DFT results

With HSE06, we obtain for the (10-10) surface of ZnCdMgS3 (P63mc, no. 186) (3.4 Å thin film) an E_surf of 0.53 J m-2.
With HSE06, we obtain for the (010) surface of HgCd4SeTe4 (Cm, no. 8) (4.5 Å thin film) an E_surf of 0.17 J m-2.
With r²SCAN+D4, we obtain for the (11-20) surface of MgHg3SeTe3 (R3m) (6.8 Å film) (remark: doubtful: it includes the strain energy of another functional's geometry) an E_surf of 0.30 J m-2.
Calculations on the (11-20) surface of Ga5NP3As (R3m, no. 160) (7.5 Å thin film) with PBEsol yield an E_surf of 0.59 J m-2.
Calculations on the (10-10) surface of ScRhAs (P-62m) (22.7 Å film) with HSE03 (remark: doubtful: it includes the strain energy of another functional's geometry) yield an E_surf of 1.65 J m-2.
With PBEsol, we obtain for the (11-20) surface of Al3AgNi2 (P3m1, no. 156) (8.3 Å thin film) an E_surf of 1.51 J m-2.
Calculations on the (100) surface of SnAg5 (Cmmm, no. 65) (6.3 Å thin film) with r2SCAN yield an E_surf of 0.89 J m-2.
Calculations on the (001) surface of BiCoZr3 (P21/m, no. 11) (13.9 Å thin film) with HSE06 (remark: doubtful: it includes the strain energy of another functional's geometry) yield an E_surf of 1.24 J m-2.
Calculations on the (10-11) surface of Au2Pt3 (R-3m, no. 166) (9.7 Å thin film) with PBEsol yield an E_surf of 1.74 J m-2.
Calculations on the (100) surface of CaRuNiSi2 (I-4m2) (5.9 Å film) with r2SCAN yield an E_surf of 1.82 J m-2.
Calculations on the (100) surface of SrCu2AsSb (P4/nmm) (8.8 Å film) with HSE06 (remark: doubtful: it includes the strain energy of another functional's geometry) yield an E_surf of 0.70 J m-2.
With vdW-DF2, we obtain for the (11-20) surface of Sc2SiSe (R-3m, no. 166) (5.7 Å thin film) (remark: doubtful: it includes the strain energy of another functional's geometry) an E_surf of 1.26 J m-2.